We ran r²SCAN+rVV10 on h-BN monolayer (free-standing) with a four-atom hole from one N and its three neighbours, 6 rim atoms each holding one H, plus one C atom (where it lands) (remark: bonds of the sheet break open) and found that its distance from the sheet's mid-plane is 1.21 Å, its Bader charge of C is -0.20 e, its magnetic moment in the PAW sphere of C is 0.00 μB, its shortest distance from the guest C to the sheet's N is 1.30 Å, its shortest distance from the guest C to the sheet's B is 1.52 Å and its largest displacement of an atom of the sheet is 2.49 Å.
When one sulfur atom on suspended defect-free monolayer 1H-WSe2 (where it lands) is calculated with r²SCAN+rVV10, the distance from the sheet's mid-plane is 3.65 Å, the Bader charge of S is -0.40 e, the magnetic moment in the PAW sphere of S is 0.00 μB, the shortest distance from the guest S to the sheet's Se is 2.08 Å, the largest displacement of an atom of the sheet is 0.11 Å and the net spin moment is 0.00 μB.
We ran r²SCAN+rVV10 on one V adatom on free-standing monolayer 1H-MoS2 with three vacant S columns around one ring (at the transition state for passing through) and found that its distance from the sheet's mid-plane is 0.51 Å, its Bader charge of V is 0.72 e, its Hirshfeld moment of V is 1.12 μB, its net spin moment is 1 μB, its shortest V-Mo distance is 2.22 Å and its shortest V-S distance is 2.45 Å.
When single Y atom on free-standing monolayer 1H-MoSe2 with a V_MoSe6 vacancy complex (one Mo and its six Se neighbours missing) (where it lands) is calculated with r²SCAN+rVV10 (remark: this method missed its lab check), the distance from the sheet's mid-plane is 1.01 Å.